Computed values

When an O–S defect pair (O_i–S_Si) in diamond cubic Si (charge +1, spin 1/2, about C1 symmetry, nucleus: Si with 4 Si at 2.35 to 2.36 Å, 5.75 Å from the atom with the most spin) is calculated with DD-PBE0 on HSE06 geometries (remark: the isotropic part lacks core polarization), the isotropic hyperfine interaction with the ²⁹Si nucleus is -27.3 MHz and the axial component b of the ²⁹Si hyperfine tensor (A∥ = a + 2b) is -1.78 MHz. We ran r²SCAN on HSE06 geometries on a vacancy–Ti defect pair (V_N–Ti_Si) in beta-Si3N4 (charge -3, spin 1, on the N site with 3 Si at a mean 1.74 Å, about Cs symmetry, nucleus: Si with 4 N at 1.67 to 1.77 Å, 2.95 Å from the atom with the most spin, mean of 2 alike) (remark: the ground state is unsure; the isotropic part lacks core polarization) and found that its isotropic hyperfine interaction with the ²⁹Si nucleus is -9.96 MHz and its axial component b of the ²⁹Si hyperfine tensor (A∥ = a + 2b) is 0.56 MHz. We ran r²SCAN on HSE06 geometries on the N interstitial in 3C-SiC (3C polytype, charge +2, spin 1/2, about C2v symmetry, nucleus: Si with 3 C at 1.83 to 1.86 Å and 1 N at 1.85 Å, 1.85 Å from the atom with the most spin, mean of 2 alike) (remark: the isotropic part lacks core polarization) and found that its isotropic hyperfine interaction with the ²⁹Si nucleus is 10.6 MHz and its axial component b of the ²⁹Si hyperfine tensor (A∥ = a + 2b) is -0.31 MHz. When Ag replacing Si in low quartz (SiO2) (charge -2, spin 1/2, about C2 symmetry, nucleus: Si with 4 O at 1.56 to 1.65 Å, 3.16 Å from the atom with the most spin, mean of 2 alike) is calculated with DFT-HSE06 (remark: the isotropic part lacks core polarization), the isotropic hyperfine interaction with the ²⁹Si nucleus is 3.06 MHz and the axial component b of the ²⁹Si hyperfine tensor (A∥ = a + 2b) is -1.04 MHz.